transition-state theory on rev-vdW-DF2//r2SCAN+rVV10 (no better than guessing on published processes) predicts that the initial uptake of tricarbonyl(trimethylenemethane)ruthenium after the inhibitor iodoethane (100 Pa; a layer with a one-molecule gap in each cell wherever it stays) on bare Ru(0001) as against amorphous SiO2 with 4.1 × 10¹⁴ OH/cm² (precursor pressure at the surface 10 Pa) (remark: this method missed its lab check on sticking probabilities; first steps on ideal surfaces, not a film's selectivity; one patch of a glass that a learned potential made; the limits are for a further step that takes 1 s or no time; the reference surface relaxed to a lower form; the slab has a lower form; this approach missed its lab check on selectivity; uptake on Ru(0001) may be too high) has a minimum log10 ratio of the uptake rate on Ru(0001) to that on SiO2 at 250 °C of 7.9, a minimum log10 ratio of the uptake rate on Ru(0001) to that on SiO2 at 350 °C of 7.5, an orders of magnitude by which uptake on Ru(0001) is faster than on SiO2 at 250 °C, upper limit of 10.3 and an orders of magnitude by which uptake on Ru(0001) is faster than on SiO2 at 350 °C, upper limit of 11.6.